Calculated properties

Experimentally, CsF (Fm-3m) has a shear modulus of 9.61 GPa (NaCl structure, polycrystal, 298 K, Voigt-Reuss-Hill average of single-crystal constants, from single-crystal elastic constants), a Young's modulus of 25.41 GPa (NaCl structure, polycrystal, 298 K, Voigt-Reuss-Hill average of single-crystal constants, from single-crystal elastic constants), a C11 of 44.06 GPa (NaCl structure, single crystal, 298 K, adiabatic, ultrasonic), a C12 of 12.45 GPa (300 K) and a C44 of 7.03 GPa (NaCl structure).
Task: estimate the DFT (r2SCAN) result for rock-salt CsF (Fm-3m).
Answer: shear modulus (Hill average) 10.66 GPa, Young's modulus (Hill average) 28.13 GPa, elastic constant C11 50.92 GPa, elastic constant C12 13.35 GPa and elastic constant C44 7.16 GPa